First-principles data

HSE06 on r2SCAN geometries predicts that an O atom (bonded to 2 In and 1 Zn; 3.87 Å from the defect) at an O vacancy (charge +2; the missing O was bonded to 2 In and 1 Zn; nearest metals Zn at 2.8 Å, In at 2.9 Å, Zn at 3.2 Å, In at 3.3 Å and Ga at 3.6 Å) in low-density non-crystalline InGaZnO4 (mass density 5.53 g/cm³) (remark: such values missed their lab check; a learned potential made the glass) has a ¹⁷O quadrupolar coupling constant C_Q of -3.78 MHz.